First-principles data

According to GGA-PBEsol, Ge6Si5C (P3m1) has a volume per atom of 20 Å³/atom. According to GGA-PBEsol, BaCoCuO5Y (P4mm) (ε_[100] = +3%, uniaxial) has a volume per atom of 12 Å³/atom. According to vdW-DF, wolframite nickel(II) tungstate (ferromagnetic (100) sheets with alternating magnetization) has a net magnetic moment μ of 0.0 μB/atom. According to PW91, a freestanding sheet of BrNSn2 (uniaxially strained in-plane by +1.6%, normal to a shortest lattice vector) has an ionization potential of 5.5 eV. According to MACE-MPA-0 (machine-learned potential), Cs2I6InLi (P4/mmm) (remark: doubtful: it relaxed to a cell whose proportions differ from the given one's by over 8%) has a compression modulus of 11 GPa. At the GGA-PBE level, TaNbP2 (Imm2) (-1% biaxial strain in the (001) plane) shows a unit cell dimension a of 3.298 angstrom, a unit-cell edge length b of 3.313 angstrom, a c-axis length of 11.54 angstrom, a crystal density of 8.842 g/cm3, a mean distance to the closest neighbouring atom of 2.530 angstrom and a distance from tantalum to the closest atom in its first coordination shell of 2.531 angstrom. According to MACE-MPA-0 (machine-learned potential), Ti2Sn3O10 (Cmmm) has a lowest zone-center optical phonon frequency (negative if imaginary) of 71.98 cm-1. At the WC level, lanthanum dihydride (Fm-3m) (lattice fixed to that of LuH2) shows a near-Fermi-level density of states (DOS, window half-width ≈ 0.2 eV) of 0.229 states/eV per atom and a ⟨vF⟩ of 6.934 10⁵ m/s. According to PBEsol+U, KCoO2 (I-4) has a net magnetic moment μ of 0.0 μB/atom. At the GGA-PBEsol level, In4N3P (P-43m) (remark: doubtful) shows a Vickers hardness (empirical model) of 6.039 GPa, a polycrystalline longitudinal elastic wave velocity vl of 5.107 km/s, a polycrystalline transverse sound velocity of 2.531 km/s and a Debye characteristic temperature from elastic data of 324.6 K. According to GLLB-SC, ordered Hf0.25Zr0.25Ti0.5S2 (Pm) (-3.6% (001) biaxial strain) (remark: doubtful) has a me* of 0.42 m_0. At the GGA-PBE level, hcp Ru (P63/mmc) (+3% biaxial strain in the (10-10) plane) shows a near-Fermi-level density of states (DOS, window half-width ≈ 0.2 eV) of 0.898 states/eV per atom, a ⟨vF⟩ of 6.177 10⁵ m/s, an energy difference ΔE with respect to the unstrained lattice of 45.72 meV/atom and a direction-averaged in-plane stress σip (positive for tension) of 17.22 GPa.